Relaxed structures from a DFT study of the recoil ejection of Cl from the surface of aminated monoclinic HfO2(001), with 3.8 bridging NH2 and 3.8 bridging OH per nm², then modified (added HCl: 0.9 per nm²)

They can include metastable forms, forms that only their symmetry keeps from distorting, and reference structures, such as a clean host or a free molecule. Many lattices were held, and may come from another functional. Learned potentials proposed many of the starting structures, and made any amorphous part.

A slab (1 Cl, 25 H, 32 Hf, 8 N and 64 O atoms), relaxed in r2SCAN with the first 40 atoms held:
130
Lattice="10.179 0 0 0 10.3684 0 0 0 27" pbc="T T F"
H 9.373 1.047 2
H 4.284 1.05 2.001
H 4.287 6.232 2
H 9.374 6.232 2.001
H 3.098 2.048 2.49
H 8.188 2.046 2.488
H 3.101 7.231 2.486
H 8.187 7.23 2.488
N 3.767 1.36 2.815
N 8.857 1.359 2.814
N 3.769 6.543 2.813
N 8.856 6.543 2.815
O 4.429 3.962 3.258
O 9.518 3.962 3.258
O 4.428 9.146 3.258
O 9.518 9.146 3.258
H 0.518 0.019 3.366
H 5.608 0.019 3.365
H 0.519 5.203 3.365
H 5.607 5.203 3.369
O 1.145 0.739 3.639
O 6.234 0.739 3.64
O 1.146 5.925 3.638
O 6.234 5.923 3.642
Hf 2.993 4.974 4.156
Hf 8.082 4.974 4.157
Hf 2.992 10.159 4.157
Hf 8.082 10.158 4.157
Hf 5.071 2.413 4.382
Hf 10.161 2.412 4.382
Hf 5.071 7.597 4.382
Hf 10.16 7.596 4.382
O 1.775 3.385 4.637
O 6.864 3.384 4.637
O 1.775 8.568 4.637
O 6.864 8.569 4.637
O 3.574 1.24 5.471
O 8.664 1.239 5.47
O 3.574 6.424 5.47
O 8.663 6.423 5.471
O 4.033 3.895 5.765
O 9.116 3.899 5.786
O 4.028 9.077 5.777
O 9.122 9.082 5.785
O 0.791 1.679 6.307
O 5.873 1.689 6.308
O 0.785 6.867 6.304
O 5.877 6.873 6.308
Hf 2.456 2.782 6.643
Hf 7.545 2.772 6.648
Hf 2.446 7.972 6.652
Hf 7.55 7.956 6.651
Hf 4.712 0.215 7.094
Hf 9.798 0.233 7.115
Hf 4.71 5.403 7.089
Hf 9.781 5.423 7.108
O 6.424 4.303 7.349
O 6.434 9.494 7.338
O 1.294 4.287 7.369
O 1.307 9.477 7.393
O 3.141 1.33 8.03
O 8.225 1.35 8.045
O 3.142 6.525 8.018
O 8.222 6.532 8.043
O 3.598 3.838 8.306
O 3.604 9.043 8.347
O 8.707 3.864 8.384
O 8.732 9.048 8.378
O 0.359 0.92 8.982
O 5.45 0.862 8.958
O 0.377 6.118 8.956
O 5.441 6.052 8.961
Hf 2.056 4.968 9.245
Hf 7.136 4.946 9.266
Hf 7.152 10.129 9.26
Hf 2.062 10.161 9.31
Hf 4.238 2.337 9.664
Hf 9.361 2.4 9.733
Hf 4.261 7.562 9.671
Hf 9.426 7.607 9.737
O 6.004 8.611 9.92
O 5.949 3.454 9.955
O 0.845 3.542 10.059
O 0.933 8.683 10.07
O 7.808 1.236 10.605
O 2.638 1.328 10.59
O 7.858 6.422 10.597
O 2.73 6.451 10.569
O 3.202 3.917 10.858
O 3.284 9.119 10.994
O 8.283 9.112 11.025
O 8.23 3.933 11.052
O 4.972 1.651 11.58
O 5.026 6.856 11.59
O 10.132 1.732 11.658
O 10.176 6.906 11.657
Hf 6.702 7.897 11.823
Hf 1.695 2.763 11.879
Hf 6.587 2.808 11.894
Hf 1.761 7.909 11.988
Hf 3.888 5.273 12.213
Hf 8.815 0.35 12.264
Hf 8.875 5.514 12.257
Hf 4.119 0.014 12.471
O 5.654 4.327 12.697
O 0.503 4.422 12.699
O 5.819 9.44 12.656
O 0.431 9.553 12.705
H 1.173 5.114 12.961
H 1.085 10.234 12.995
O 2.253 1.119 13.129
O 2.439 6.34 13.081
O 7.747 1.768 13.154
O 7.77 6.888 13.175
N 2.977 3.701 13.504
N 2.947 8.902 13.641
H 3.701 3.08 13.873
H 2.509 1.356 14.037
H 3.511 8.151 14.036
H 8.313 3.351 14.122
N 8.288 4.379 14.207
H 8.21 8.614 14.185
N 8.206 9.642 14.243
H 2.479 4.074 14.308
H 7.328 4.646 14.429
H 2.445 9.296 14.432
H 7.255 9.953 14.461
Cl 4.712 1.03 14.768
H 8.883 4.657 14.986
H 8.814 9.912 15.014
